Calculated properties

compound, case, method, remark, result
polar o-HfO2 co-doped on the cation sublattice with Al (6.25%) and Nb (6.25%), "(001) film at -2% biaxial strain, one quasi-random Hf28Al2Nb2O64 cell, uniform polarization reversal through the tetragonal structure", HSE06 on r2SCAN+rVV10 geometries, the tetragonal structure is distorted, calculated energy gap (at the transition state) 4.72 eV
zb Al0.67Sc0.33N with 2.08% anion substitution by As, "stress-free, one quasi-random Al32Sc16N47As cell", HSE06 on r2SCAN+rVV10 geometries, this method missed its lab check, calculated energy gap (counting any defect levels) 3.06 eV
"cubic rocksalt (B1) GaN with magnesium and germanium substituting 8.33% and 8.33% of the cations, respectively", "stress-free, one quasi-random Ga40Mg4Ge4N48 cell", HSE06 on r2SCAN+rVV10 geometries, this method missed its lab check, calculated energy gap (counting any defect levels) 2.04 eV
"wz-AlN:B,Gd with 12.5% B and 12.5% Gd as percentages of all cation sites", "stress-free, one quasi-random Al36B6Gd6N48 cell, uniform polarization reversal through the layered hexagonal structure", HSE06 on r2SCAN+rVV10 geometries, 4f levels left out, calculated energy gap (at the transition state) 3.33 eV
antipolar o-phase of ZrO2 with space group P 2_1/b 2_1/c 2_1/a (Pbca), "clamped to the polar phase's (011) plane at +3% biaxial strain, in its own lowest orientation", r2SCAN+rVV10, not checked against measurements, calculated energy gap 4.18 eV
polar orthorhombic (Pca21) ZrO2 with N on 3.12% of the anion sites and compensating vacancies on 1.56% of the O sites, "(001) film at +2% biaxial strain, Zr32O61N2 cell", HSE06 on r2SCAN+rVV10 geometries, not checked against measurements, calculated energy gap (counting any defect levels) 4.45 eV
zinc blende Al0.75Sc0.25N co-doped with 4.17% Mg and 4.17% Hf on the cation sites, "stress-free, one quasi-random Al32Sc12Hf2Mg2N48 cell", HSE06 on r2SCAN+rVV10 geometries, this method missed its lab check, calculated energy gap (counting any defect levels) 3.68 eV
"wz-GaN:Zn,Ti with 8.33% Zn and 8.33% Ti as percentages of all cation sites", "(0001) film at +2% biaxial strain, one quasi-random Ga40Zn4Ti4N48 cell, uniform polarization reversal through the layered hexagonal structure", HSE06 on r2SCAN+rVV10 geometries, -, calculated energy gap (at the transition state) 2.81 eV
tetragonal P42/nmc ZrO2 with Al substituting 12.5% of the cation sites and charge-compensating vacancies on 3.12% of the O sites, "clamped to the polar phase's (111) plane at +2% biaxial strain, in its own lowest orientation, one quasi-random Zr28Al4O62 cell", PBEsol, "not checked against measurements; the tetragonal cell is distorted, and is tetragonal only on average", calculated energy gap (counting any defect levels) 3.77 eV
perovskite SrZrO3 with 6 Hf for Zr in 8 formula units, "one quasi-random cell, stress-free, space group P21/m", DD-PBE0 on r2SCAN+rVV10 geometries, not checked against measurements, calculated energy gap 6.16 eV
antipolar orthorhombic Pbca HfO2 with a gadolinium cation fraction of 12.5% and a compensating oxygen-vacancy concentration of 3.12% of O sites, "clamped to the polar phase's (111) plane at 0% biaxial strain, in its own lowest orientation, one quasi-random Hf28Gd4O62 cell", LDA, not checked against measurements; 4f levels left out, calculated energy gap (counting any defect levels) 3.83 eV
polar o-ZrO2 co-doped on the cation sublattice with La (6.25%) and Nb (6.25%), "clamped to the polar phase's (001) plane at 0% biaxial strain, in its own lowest orientation, one quasi-random Zr28La2Nb2O64 cell", r2SCAN, not checked against measurements, calculated energy gap (counting any defect levels) 3.56 eV
a bilayer of GaSe-type Ga2SSe (S-Ga-Ga-Se from the bottom) on H-MoTe2 in AbA CaaC stacking, "sites lettered from the bottom, anions in capitals, strained to a common lattice", rev-vdW-DF2, not checked against measurements, calculated energy gap 0.96 eV
polar orthorhombic (Pca21) ZrO2 with Sc on 3.12% of the cation sites and V on 3.12% of the cation sites, "stress-free, one quasi-random Zr30ScVO64 cell", HSE06 on r2SCAN+rVV10 geometries, not checked against measurements, calculated energy gap (counting any defect levels) 3.19 eV
As-doped wurtzite Al0.75Sc0.25N (8.33% anion substitution), "stress-free, one quasi-random Al36Sc12N44As4 cell", HSE06 on r2SCAN+rVV10 geometries, this method missed its lab check, calculated energy gap (counting any defect levels) 2.47 eV
polar orthorhombic (Pca21) ZrO2 with Y on 3.12% of the cation sites and H on 1.56% of the anion sites, "stress-free, one quasi-random Zr31YO63H cell", HSE06 on r2SCAN+rVV10 geometries, not checked against measurements, calculated energy gap (counting any defect levels) 5.48 eV